Computed values

HSE06 run on MgInSbTe (Pmn21) finished: computed Eg^dir = 1.50 eV, computed SOC-corrected band gap = 1.35 eV
r²SCAN+U+rVV10 run on CoHPO3·H2O (Pca2_1, orthorhombic) finished: energy cost of exfoliation per unit area (ΔE_exf) = 47.4 meV/Å²
r²SCAN+rVV10 run on Tl8TiO6 (R-3) finished: total magnetic moment per atom = 0.0 μB per atom
HSE06 run on Mg2ZnO3 (I4/mmm, tetragonal) finished: computed Eg^dir = 5.22 eV
r2SCAN run on Gd4Ti3O12 (P2_1/c, monoclinic) (remark: the magnetic order is undecided) finished: total magnetic moment per atom = 0.0 μB per atom
r²SCAN+rVV10 run on AcRhO3 (Pnma, orthorhombic) finished: average volume per atom = 13 Å³ per atom
r2SCAN run on Sc2ZrNi2 (C2/m, monoclinic) finished: largest local moment = 0.11 μ_B, μ0M = 0.05 T, absolute DOS spin polarization at EF = 14 %
r2SCAN run on CoNiSi (Pnma, orthorhombic) (remark: the magnetic order is undecided) finished: largest local moment = 1.16 μ_B, μ0M = 0.46 T, absolute DOS spin polarization at EF = 1 %, energetic preference for ferromagnetism over the lowest-lying alternative ordering = 0.0 meV per magnetic atom